DFT results

With harmonic transition-state theory on r2SCAN+rVV10//rev-vdW-DF2, we obtain for c-[C(CHCH)CH(O)CHCHCHCH]* + O* → c-[C(CHC)CH(O)CHCHCHCH]* + OH* on Ru(10-15) (remark: the same calculation in rev-vdW-DF2 missed its lab check on barriers) a log10 of the forward rate constant in s⁻¹ at 200 °C, per site at unit coverages of -2.0, a log10 of the forward rate constant in s⁻¹ at 300 °C, per site at unit coverages of 0.6, a log10 of the forward rate constant in s⁻¹ at 400 °C, per site at unit coverages of 2.5 and a 300 °C reverse rate constant per site at unit coverages, log10(k/s⁻¹) of -2.9.